At the GGA-PBE level, a neutral Pd-on-Li antisite in Heusler LiPd2Ga (space group Fm-3m) (32-atom cell) (remark: doubtful) shows a density of states within about 0.4 eV of the Fermi level of 0.365 states/eV per atom.
At the GGA-PBEsol level, a V_{S}× center in a sheet of Sb₂STe₂ (35 atoms/cell) (remark: doubtful) shows an electron affinity of 4.83 eV.
According to r²SCAN, Hf2ZrSe3Te3 (space group P3m1) has a density of states within about 0.4 eV of the Fermi level of 0.166 states/eV per atom.
At the GGA-PBEsol level, a (110)-oriented FeNiB surface (space group No. 69) (film 3.6 angstroms in thickness) shows a work function of 4.63 eV.
At the r2SCAN+SOC level, a (110)-oriented ordered Ti₀.₅Zr₀.₅N surface (space group No. 123) (film 4.4 angstroms in thickness) (remark: doubtful: it includes the strain energy of another functional's geometry) shows a surface energy of 1.48 J/m2.
According to GGA-PBE, a (11-20)-oriented ordered Si₀.₅Ge₀.₅ surface (space group No. 187) (9.8 Å thick hydrogen-passivated film) has an ionization energy of 4.58 eV.
According to PBE+D3, Zn₂PI (space group No. 160) has a hole mass (harmonic mean over directions) of 0.231 m_e.
According to optB86b-vdW, Sn2Pb2Ge4SeS7 (space group Cm) has a hole mass (harmonic mean over directions) of 0.685 m_e.
According to GGA-PBE, the (110) surface of WGeSi (space group I4mm) (9.2 Å film) has a surface energy of 1.93 J/m2.
According to RPBE, wulfenite (PbMoO4) (space group I41/a) has a theoretical band gap of 2.79 eV.
At the GGA-PBEsol level, Na₂MgCl₄ (space group No. 55) shows a volume of 21.9 Å³/atom.
According to PBEsol+D3(BJ), a N_{O} center in CaCl2-type germanium dioxide (-1% biaxial strain in the (100) plane, 1/16 doping) (remark: doubtful: it includes the strain energy of another functional's geometry) has a substitution energy of 4.32 eV.
At the r²SCAN level, the (0001) surface of α-quartz SiO2 (space group P3221) (7.3 Å film) (remark: doubtful: it includes the strain energy of another functional's geometry) shows a surface energy of 2.51 J/m2. In experiments on SiO2 (quartz, P3121), the mean surface energy is 0.78 J/m² (powder).
At the r²SCAN level, Ti₂TaNi₂PdGe₃ (space group No. 38) shows a density of states within about 0.4 eV of the Fermi level of 0.563 states/eV per atom.
At the GGA-PBE level, a (0001)-oriented AuAg₂ surface (space group No. 164) (film 14.5 angstroms in thickness) shows a mean distance to the nearest neighbour of 2.921 Å, a distance between the film's outermost nuclei of 11.92 Å and a shortest distance between two atoms of 2.898 Å.
At the GGA-PBEsol level, a Ni_{Mg}× center in CaMgNi₄ (space group No. 216) (24 atoms/cell) shows a mean outward shift of the defect site's first shell of neighbours of -0.034 Å and a largest shift of a host atom of 0.089 Å.